Computed values

r2SCAN meta-GGA predicts that orthorhombic La$_{2}$Os$_{2}$Rh$_{3}$B$_{4}$ in Fmmm, #69 has a computed E$_{g}$ of 0.00 eV.